Calculated properties

Compound  Symmetry  System  Theory  Remark  Result
zincite (zinc(II) oxide)  -  cerium at the zinc position, charge +2, defect conc. 1E20 cm-3, w/o free-carrier scattering  PBEsol (partly with r²SCAN force constants) + T-matrix and Boltzmann transport  the same calculation in r2SCAN missed its lab check on dopants that give free carriers; the defect's scattering is probably a little low; the longest shear waves are probably too slow  average rate of phonon scattering by defects at 0.5 THz from bond-stiffness changes alone 0.57 ns⁻¹; average rate of phonon scattering by defects at 1 THz from bond-stiffness changes alone 7.3 ns⁻¹
corundum (aluminum oxide)  -  nickel at an interstitial site, 1 × 10²⁰ neutral defects per cubic centimeter  r²SCAN + T-matrix and Boltzmann transport  this method missed its lab check  average rate of phonon scattering by defects at 2 THz from bond-stiffness changes alone 3.6 ns⁻¹; average rate of phonon scattering by defects at 3 THz from bond-stiffness changes alone 38 ns⁻¹; average rate of phonon scattering by defects at 4 THz from bond-stiffness changes alone 210 ns⁻¹; average rate of phonon scattering by defects at 6 THz from bond-stiffness changes alone 160 ns⁻¹; average rate of phonon scattering by defects at 8 THz from bond-stiffness changes alone 160 ns⁻¹; average rate of phonon scattering by defects at 12 THz from bond-stiffness changes alone 170 ns⁻¹
alpha-gallium(III) nitride  -  boron at an interstitial site, charge +1, defect conc. 1E20 cm-3, w/o free-carrier scattering  r²SCAN + T-matrix and Boltzmann transport  this method missed its lab check on dopants that give free carriers; the defect's scattering is probably a little low  average rate of phonon scattering by defects at 1 THz from bond-stiffness changes alone 0.097 ns⁻¹; average rate of phonon scattering by defects at 1.5 THz from bond-stiffness changes alone 0.55 ns⁻¹; average rate of phonon scattering by defects at 2 THz from bond-stiffness changes alone 2.1 ns⁻¹; average rate of phonon scattering by defects at 3 THz from bond-stiffness changes alone 25 ns⁻¹; average rate of phonon scattering by defects at 4 THz from bond-stiffness changes alone 110 ns⁻¹; average rate of phonon scattering by defects at 6 THz from bond-stiffness changes alone 48 ns⁻¹
indium gallium zinc oxide (ZnInGaO₄)  R3m, #160  gold at the gallium position, ordered cell, neutral defect density 1e20 cm⁻³  PBEsol (partly with r²SCAN force constants) + T-matrix and Boltzmann transport  the same calculation in r2SCAN missed its lab check; the real, disordered material conducts heat much less well  average rate of phonon scattering by defects at 1.5 THz from bond-stiffness changes alone 3.2 ns⁻¹